With r²SCAN, we obtain for As1 La5 Ni2 [P2_1/m] (spin polarisation off) an atomic volume of 26.9 Å3/atom.
Calculations on Bi2CoSnO6 [P-1] with r2SCAN+U+rVV10 yield an atomic volume of 14.7 Å3/atom.
Calculations on Hf1 N3 Sn1 Y1 [P2_1/m] with r2SCAN+rVV10 yield an atomic volume of 15.9 Å3/atom.
Calculations on Nb4Mn2Ge [P6/mmm] with r²SCAN yield a volumetric mass density of 8.21 g/cm^3, an energy relative to the most stable decomposition products of 18 meV/atom, a crystal binding energy relative to isolated atoms of 5.37 eV per atom and a DOS at EF of 0.80 per eV per atom.
Calculations on ordered Mg0.5Cd0.5Te [P-42_1m] with r2SCAN+rVV10 yield an atomic volume of 27.9 Å3/atom.
With r²SCAN, we obtain for the (1 0 0) surface of Cr1 Mn2 S3 [Ibam] an ionization potential (IP) of 5.32 eV.
Calculations on Al1 Mn3 N1 [Pm-3m] with r²SCAN yield a magnetic moment of 0.00 Bohr magnetons per atom.
With r2SCAN with spin-orbit coupling, self-consistent, we obtain for tricobalt boride [I-4] a magnetic anisotropy constant K (r²SCAN, self-consistent) of 0.26 MJ/m³ and a MAE per magnetic atom (r2SCAN, self-consistent) of 0.020 meV.
With r2SCAN+rVV10, we obtain for Ag3 La1 O5 Sn1 [C2/m] a magnetic moment of 0.00 Bohr magnetons per atom.
Calculations on Nb4 Si5 V2 [Ibam] with r²SCAN yield an atomic volume of 14.6 Å3/atom.
With r2SCAN+U+rVV10, we obtain for Cu1 O10 Zn9 [P1] (remark: the magnetic order is undecided) a site magnetic moment (max.) of 0.70 μ_B.
With r²SCAN, we obtain for Ga2 Ge1 N4 Sr1 [Ama2] a magnetic moment of 0.00 Bohr magnetons per atom.
With r²SCAN, we obtain for LaPrAl2O6 [Pmma] (remark: 4f moments left out) a magnetic moment of 0.00 Bohr magnetons per atom.
Calculations on O6 Tc1 Te2 [Pmmn] with HSE06 yield a calculated electronic band gap of 2.03 eV.
Calculations on YMo2N3 [P4/mmm] with r²SCAN yield a volumetric mass density of 7.30 g/cm^3, an energy relative to the most stable decomposition products of 56 meV/atom, a crystal binding energy relative to isolated atoms of 5.96 eV per atom and a DOS at EF of 0.32 per eV per atom.
With r2SCAN+rVV10, we obtain for F21 Rb5 Zr4 [P2_1] a volumetric mass density of 4.08 g/cm^3, an energy relative to the most stable decomposition products of 22 meV/atom and a crystal binding energy relative to isolated atoms of 5.37 eV per atom.